Computed values

Formula  Symmetry  Case  Theory  Result
TaWO4  #65  -  r2SCAN meta-GGA  average DOS within approximately ±0.2 eV of the Fermi level 0.418 states/eV per atom
SnTiO2S  #25  under 5 GPa pressure  optB88-vdW  volume 15.1 Å³/atom